[ωB97M-V/C-PCM//B3LYP-D4] H₃O⁺-assisted aqueous reaction of H₃PO₄ with the low-k SiOCH model cluster Si(CH₃)(OH)₂-OSiH₃ that breaks the Si–O bond, 3 further explicit waters, etchant at 1 mol/L, its parts already together, an alternative to the lowest path found, direct path with no adduct (remark: this method missed its lab check): activation free energy at 25 °C (largest rise from the reactants or any earlier minimum) = 80.7 kJ mol⁻¹
[LC-ωPBE-D3(BJ)/SMD//B3LYP-D4] aqueous cleavage of the Hf-O bond of Hf(OH)3-OAl(OH)2(H2O) (a cluster model of doped or mixed HfO2) by HF, 3 further explicit waters, etchant at 1 mol/L, a path on which the metal first binds the new group (remark: this method missed its lab check; the metal has fewer neighbors than in many solids, so may react far more easily than its film; the metal may hold too few waters; ωB97M-V's barriers on metals are below measured ones; forms with a further bridge, which can be much lower, were left out): activation free energy at 25 °C (largest rise from the reactants or any earlier minimum) = 54.3 kJ mol⁻¹, log10 of the reaction rate per bond in 1/s from the Eyring equation at 25 °C with 1 M etchant = 3.3
[PBE0-D3(BJ)/SMD//B3LYP-D4] the aqueous cleavage of the Si-O bond of Si(OH)2-O in the ring Si(OH)2O(SiH2O) (a cluster model of strained SiO2) by acid hydrolysis with H3O⁺, 3 further explicit waters, etchant at 1 mol/L, an alternative to the lowest path found, associative path (remark: this method missed its lab check; probably too high, as the hydronium must stay beside the bond): activation free energy at 25 °C (largest rise from the reactants or any earlier minimum) = 48.0 kJ mol⁻¹
[r2SCAN-D4/SMD//B3LYP-D4] aqueous cleavage of the Si-O bond of Si(OH)-O at a bridgehead of the cage Si(OSiH2O)3SiH (a cluster model of SiO2) by HF with H3O⁺, 3 further explicit waters, etchant at 1 mol/L, its parts already together, associative path (remark: this method missed its lab check): activation free energy at 25 °C (largest rise from the reactants or any earlier minimum) = 69.0 kJ mol⁻¹, log10 of the per-bond transition state theory rate in s⁻¹ at 25 °C with 1 M preformed etchant complex = 0.7
[r2SCAN-D4/SMD//B3LYP-D4] aqueous cleavage of the Sn-O bond of Sn(OH)3-OSn(OH)2CH3 (a cluster model of a tin-oxo resist) by HF with H3O⁺, 3 further explicit waters, etchant at 1 mol/L, its parts already together, a path on which the metal first binds the new group (remark: this method missed its lab check; the metal has fewer neighbors than in many solids, so may react far more easily than its film; the metal may hold too few waters; ωB97M-V's barriers on metals are below measured ones; forms with a further bridge, which can be much lower, were left out): activation free energy at 25 °C (largest rise from the reactants or any earlier minimum) = 46.5 kJ mol⁻¹, log10 of the per-bond transition state theory rate in s⁻¹ at 25 °C with 1 M preformed etchant complex = 4.6
[ωB97M-V/C-PCM//B3LYP-D4] aqueous cleavage of the Hf-O bond of Hf(OH)3-OY(OH)2(H2O) (a cluster model of doped or mixed HfO2) by HCl, 3 further explicit waters, etchant at 1 mol/L, its parts already together, a path on which the metal first binds the new group (remark: this method missed its lab check; the metal has fewer neighbors than in many solids, so may react far more easily than its film; the metal may hold too few waters; ωB97M-V's barriers on metals are below measured ones; forms with a further bridge, which can be much lower, were left out): activation free energy at 25 °C (largest rise from the reactants or any earlier minimum) = 87.6 kJ mol⁻¹, log10 of the per-bond transition state theory rate in s⁻¹ at 25 °C with 1 M preformed etchant complex = -2.6
[PBE0-D3(BJ)/SMD//B3LYP-D4] the aqueous cleavage of the Hf-O bond of Hf(OH)2F-OHf(OH)3 (a cluster model of HfO2) by acid hydrolysis with H3O⁺, 3 further explicit waters, etchant at 1 mol/L, hydrolysis (remark: this method missed its lab check; the metal has fewer neighbors than in many solids, so may react far more easily than its film; the metal may hold too few waters; ωB97M-V's barriers on metals are below measured ones; forms with a further bridge, which can be much lower, were left out): activation free energy at 25 °C (largest rise from the reactants or any earlier minimum) = 57.1 kJ mol⁻¹, log10 of the reaction rate per bond in 1/s from the Eyring equation at 25 °C with 1 M etchant = 2.8
[ωB97M-V/SMD//B3LYP-D4] the aqueous cleavage of the Si-C bond of Si(OH)2F-CH3 (a cluster model of a low-k organosilicate) by HF, 3 further explicit waters, etchant at 1 mol/L, associative path (remark: this method missed its lab check): activation free energy at 25 °C (largest rise from the reactants or any earlier minimum) = 150.4 kJ mol⁻¹, log10 of the reaction rate per bond in 1/s from the Eyring equation at 25 °C with 1 M etchant = -13.5, log10 of the dilute-limit bimolecular TST rate constant per bond in M⁻¹ s⁻¹ at 25 °C = -13.5
[LC-ωPBE-D3(BJ)/SMD//B3LYP-D4] Si–N bond cleavage by aqueous H₂PO₄⁻ in the silicon nitride cluster model Si(OH)₃-NH₂, 3 further explicit waters, etchant at 1 mol/L, associative path (remark: this method missed its lab check; ωB97M-V's Si-N barriers are far below those from measured etch rates): activation free energy at 25 °C (largest rise from the reactants or any earlier minimum) = 33.6 kJ mol⁻¹, log10 of the reaction rate per bond in 1/s from the Eyring equation at 25 °C with 1 M etchant = 6.9
[ωB97M-V/C-PCM//B3LYP-D4] neutral aqueous hydrolysis of Si(OH)₃–OSiH₃ (a cluster mimicking SiO₂) at the Si–O bond, 4 further explicit waters, in pure water, associative path (remark: this method missed its lab check): activation free energy at 25 °C (largest rise from the reactants or any earlier minimum) = 99.0 kJ mol⁻¹, log₁₀(k_TST/s⁻¹) per bond (pure H₂O, 25 °C) = -4.6
[ωB97M-V/SMD//B3LYP-D4] the aqueous cleavage of the Si-O bond of Si(OSiH3)2(CH3)-OSiH3 (a cluster model of a low-k organosilicate) by water (helped by NH4⁺), 3 further explicit waters, etchant at 1 mol/L, associative path (remark: this method missed its lab check): activation free energy at 25 °C (largest rise from the reactants or any earlier minimum) = 119.9 kJ mol⁻¹, log10 of the reaction rate per bond in 1/s from the Eyring equation at 25 °C with 1 M etchant = -8.2, log10 of the dilute-limit bimolecular TST rate constant per bond in M⁻¹ s⁻¹ at 25 °C = -8.2
[ωB97M-V/C-PCM//B3LYP-D4] Ge-Ge oxidation in Ge(GeH₃)(SiH₃)(OH)-GeH₃ (SiGe model cluster) by H₂O₂(aq), 3 further explicit waters, etchant at 1 mol/L, an alternative to the lowest path found, one-step oxidation (remark: this method missed its lab check; probably too high, as this functional overestimates saddles with a long O-O bond; ωB97M-V's barriers for Ge and SiGe are far above those from measured etch rates): activation free energy at 25 °C (largest rise from the reactants or any earlier minimum) = 158.3 kJ mol⁻¹
[ωB97M-V/C-PCM//B3LYP-D4] Si–N bond cleavage by aqueous HF₂⁻ in the silicon nitride cluster model Si(NH₂)₂F-NHSiH₃, 2 further explicit waters, etchant at 1 mol/L, a second alternative to the lowest path found, associative path (remark: this method missed its lab check; ωB97M-V's Si-N barriers are far below those from measured etch rates): activation free energy at 25 °C (largest rise from the reactants or any earlier minimum) = 63.6 kJ mol⁻¹
[PBE0-D3(BJ)/SMD//B3LYP-D4] aqueous cleavage of the Si-O bond of Si(CH3)-O at a corner of the cage Si4O6, whose other corners bear H (a cluster model of a low-k organosilicate) by HF with H3O⁺, 3 further explicit waters, etchant at 1 mol/L, its parts already together, an alternative to the lowest path found, direct path with no adduct (remark: this method missed its lab check): activation free energy at 25 °C (largest rise from the reactants or any earlier minimum) = 80.9 kJ mol⁻¹
[ωB97M-V/C-PCM//B3LYP-D4] H₂O₂-induced Sn–N bond breaking without O–O dissociation at an oxidized tin nitride surface in water (cluster model: Sn(OH)₃-NHSn(OH)₃), 3 further explicit waters, etchant at 1 mol/L, an alternative to the lowest path found, a path on which the metal first binds the new group (remark: this method missed its lab check; the metal has fewer neighbors than in many solids, so may react far more easily than its film; the metal may hold too few waters; ωB97M-V's barriers on metals are below measured ones; forms with a further bridge, which can be much lower, were left out): activation free energy at 25 °C (largest rise from the reactants or any earlier minimum) = 134.1 kJ mol⁻¹
[LC-ωPBE-D3(BJ)/SMD//B3LYP-D4] aqueous cleavage of the Si-H bond of Si(SiH3)(PH2)(OH)-H (a cluster model of silicon with phosphorus) by OH⁻, 3 further explicit waters, etchant at 1 mol/L, an alternative to the lowest path found, associative path (remark: this method missed its lab check): activation free energy at 25 °C (largest rise from the reactants or any earlier minimum) = 62.2 kJ mol⁻¹
[PBE0-D3(BJ)/SMD//B3LYP-D4] aqueous cleavage of the Si-N bond of Si(NH2)2(OH)-NHSiH3 (a cluster model of silicon nitride) by water (helped by acetic acid), 3 further explicit waters, etchant at 1 mol/L, associative path (remark: this method missed its lab check; probably overstates the barrier, as another protonated group would leave first; ωB97M-V's Si-N barriers are far below those from measured etch rates): activation free energy at 25 °C (largest rise from the reactants or any earlier minimum) = 44.4 kJ mol⁻¹, log10 of the reaction rate per bond in 1/s from the Eyring equation at 25 °C with 1 M etchant = 5.0
[ωB97M-V/SMD//B3LYP-D4] aqueous-phase scission of the silicon–oxygen bond in Si(OH)₃-OSi(OH)₃ (a molecular model for SiO₂) by H₂O₂ (whose oxygen–oxygen bond stays intact), 3 further explicit waters, etchant at 1 mol/L, associative path (remark: this method missed its lab check): activation free energy at 25 °C (largest rise from the reactants or any earlier minimum) = 75.2 kJ mol⁻¹, log10 of the reaction rate per bond in 1/s from the Eyring equation at 25 °C with 1 M etchant = -0.4, log10 of the dilute-limit bimolecular TST rate constant per bond in M⁻¹ s⁻¹ at 25 °C = -0.4
[PBE0-D3(BJ)/SMD//B3LYP-D4] the aqueous cleavage of the Si-C bond of Si(CH2SiH3)2F-CH2SiH3 (a cluster model of SiC or SiCO) by water, 3 further explicit waters, in pure water, an alternative to the lowest path found, associative path (remark: this method missed its lab check): activation free energy at 25 °C (largest rise from the reactants or any earlier minimum) = 179.9 kJ mol⁻¹
[PBE0-D3(BJ)/SMD//B3LYP-D4] the aqueous cleavage of the Si-O bond of Si(OSiH3)3-OH (a cluster model of SiO2) by water, 3 further explicit waters, in pure water, associative path (remark: this method missed its lab check): activation free energy at 25 °C (largest rise from the reactants or any earlier minimum) = 77.0 kJ mol⁻¹, log₁₀(k_TST/s⁻¹) per bond (pure H₂O, 25 °C) = -0.7
[ωB97M-V/SMD//B3LYP-D4] the aqueous cleavage of the Ta-O bond of TaO(OH)2-OTaO(OH)2 (a cluster model of Ta2O5) by water, 3 further explicit waters, in pure water, hydrolysis (remark: this method missed its lab check; the metal has fewer neighbors than in many solids, so may react far more easily than its film; the metal may hold too few waters; ωB97M-V's barriers on metals are below measured ones; forms with a further bridge, which can be much lower, were left out): activation free energy at 25 °C (largest rise from the reactants or any earlier minimum) = 62.4 kJ mol⁻¹, log₁₀(k_TST/s⁻¹) per bond (pure H₂O, 25 °C) = 1.9
[LC-ωPBE-D3(BJ)/SMD//B3LYP-D4] aqueous cleavage of the Si-N bond of Si(OPO(OH)2)(OH)2-NHSiH3 (a cluster model of nitride in phosphoric acid) by OH⁻, 3 further explicit waters, etchant at 1 mol/L, an alternative to the lowest path found, associative path (remark: this method missed its lab check; ωB97M-V's Si-N barriers are far below those from measured etch rates): activation free energy at 25 °C (largest rise from the reactants or any earlier minimum) = 56.3 kJ mol⁻¹
[PBE0-D3(BJ)/SMD//B3LYP-D4] aqueous cleavage of the Zn-O bond of Zn(OH)(H2O)2-OZn(OH)(H2O)2 (a cluster model of an oxide of In, Ga, Zn or Sn, such as IGZO or ITO) by HF2⁻ with NH4⁺, 3 further explicit waters, etchant at 1 mol/L, its parts already together, a path on which the metal first binds the new group (remark: this method missed its lab check; the metal has fewer neighbors than in many solids, so may react far more easily than its film; the metal may hold too few waters; ωB97M-V's barriers on metals are below measured ones; forms with a further bridge, which can be much lower, were left out): Gibbs free energy barrier at 25 °C (largest rise from the reactants or any preceding minimum, including off-path minima) = 38.6 kJ mol⁻¹, log10 of the per-bond transition state theory rate in s⁻¹ at 25 °C with 1 M preformed etchant complex = 6.0
[PBE0-D3(BJ)/SMD//B3LYP-D4] aqueous cleavage of the Si-H bond of Si(OSiH3)(SiH3)(OH)-H (a cluster model of silicon with oxygen) by HF, 3 further explicit waters, etchant at 1 mol/L, associative path (remark: this method missed its lab check): activation free energy at 25 °C (largest rise from the reactants or any earlier minimum) = 65.5 kJ mol⁻¹, log10 of the reaction rate per bond in 1/s from the Eyring equation at 25 °C with 1 M etchant = 1.3